Formula	Case	Functional	Remark	Result
bare Ru(0001)	reaction TiCl4 → TiCl4* (between the inhibitors) at a full inhibitor layer of butanethiol (bound by BuSH → C4H9S* + ½ H2; 5.7 per nm²), less one molecule per cell,, 1.57 nm² cell	rev-vdW-DF2//r²SCAN+rVV10	not checked against measurements; the inhibitors move aside, over an unknown barrier	energy change of reaction from isolated reactants to adsorbed products -1.70 eV
reaction Mo((CH3)3CN)(N(CH3)2)2* → Mo((CH3)3CN)(N(CH3)2)* + N(CH3)2* on Mo(110)	-	r²SCAN+rVV10//rev-vdW-DF2	this method puts whole depositions too far uphill	energy of reaction with all species adsorbed separately -0.46 eV
methylated a-SiO2 slab modeling SiOCH, bearing 2.8 Si-CH3 groups and 1.4 OH groups per nm²	reaction HCOOH → CH2O2(CH3)* (in which the surface's Si-C bond parts, with what it took from the surface in brackets), 1.45 nm² cell	r²SCAN+rVV10	not checked against measurements; one patch of a glass that a learned potential made; the slab may have a lower form	energy change of reaction from isolated reactants to adsorbed products -1.18 eV